[MACE-MPA-0 (machine-learned potential)] LuYSe2F2 (space group R-3m, No. 166), (0001)-plane biaxial strain: +0.8%: V/N = 21.6 Å³/atom
[DFT-PBEsol] As2FeAlS6 (space group R3m, No. 160): V/N = 20.8 Å³/atom